DFT results

the aqueous cleavage of the Si-C bond of Si(OH)F2-CH2SiH3 (a cluster model of SiC or SiCO) by OH⁻ with N(CH3)4⁺ (3 further explicit waters, etchant at 1 mol/L, its parts already together, associative path) was studied in ωB97M-V/SMD//B3LYP-D4 (remark: this method missed its lab check), where its Gibbs free energy of association of the separated reactants into the reactant complex at 25 °C equals -35.0 kJ/mol, its ΔG‡(TS1) relative to separated reactants (Si–O formation + 2 H transfers, 25 °C) equals 23.5 kJ/mol, its free energy ΔG of the reaction intermediate referenced to infinitely separated reactants (adduct, 25 °C) equals -42.0 kJ/mol, its Gibbs free energy of TS2 (Si–C bond cleavage with H transfer) relative to the separated reactants at 25 °C equals 84.9 kJ/mol and its G_rel of the product complex (25 °C, reference: infinitely separated reactants) equals -138.4 kJ/mol.

Within ωB97M-V/SMD//B3LYP-D4, aqueous Si-N bond rupture in the Si(OSiH3)3-NHSiH3 cluster model of Si oxynitride with H2PO4⁻ as the etching species (3 further explicit waters, etchant at 1 mol/L, associative path) (remark: this method missed its lab check) is found to have a Gibbs free energy of association of the separated reactants into the reactant complex at 25 °C of 27.6 kJ/mol, a G(TS1) − G(separated reactants) for Si–O formation at 25 °C of 40.2 kJ/mol, a free energy of intermediate 1 (adduct) at 25 °C with respect to the separated reactants of 33.4 kJ/mol, a Gibbs free energy of TS2 (2 H transfers) relative to the separated reactants at 25 °C of 65.3 kJ/mol, a G(INT2, adduct) − G(separated reactants) at 25 °C of 13.4 kJ/mol and a Gibbs free energy of TS3 (Si-N bond cleavage) relative to the separated reactants at 25 °C of 21.4 kJ/mol.

Within ωB97M-V/SMD//B3LYP-D4, Si-O bond cleavage in the Si(OH)3-OCH3 cluster model of deposited SiO2 by H3PO4 in aqueous solution (3 further explicit waters, etchant at 1 mol/L, associative path) (remark: this method missed its lab check) is found to have a Gibbs free energy of association of the separated reactants into the reactant complex at 25 °C of 8.7 kJ/mol, a free energy of intermediate 1 (adduct) at 25 °C with respect to the separated reactants of 51.7 kJ/mol, a ΔG of TS2 vs. separated reactants (H transfer, 25 °C) of 66.8 kJ/mol, a G(INT2, adduct) − G(separated reactants) at 25 °C of 48.2 kJ/mol and a G_rel of the product complex (25 °C, reference: infinitely separated reactants) of 10.8 kJ/mol.

Within LC-ωPBE-D3(BJ)/SMD//B3LYP-D4, cleavage of B-O in BF2-OSi(OH)3 (cluster model for borosilicate glass) by OH⁻/N(CH3)4⁺ in aqueous media (3 further explicit waters, etchant at 1 mol/L, its parts already together, associative path) (remark: this method missed its lab check) is found to have a Gibbs free energy of association of the separated reactants into the reactant complex at 25 °C of -23.8 kJ/mol, a free energy of intermediate 1 (adduct) at 25 °C with respect to the separated reactants of -115.8 kJ/mol, a Gibbs free energy of TS2 (3 H transfers) relative to the separated reactants at 25 °C of -23.5 kJ/mol, a G(INT2, adduct) − G(separated reactants) at 25 °C of -23.1 kJ/mol, a Gibbs free energy of TS3 (B-O bond cleavage) relative to the separated reactants at 25 °C of -18.9 kJ/mol and a G_rel of the product complex (25 °C, reference: infinitely separated reactants) of -115.4 kJ/mol.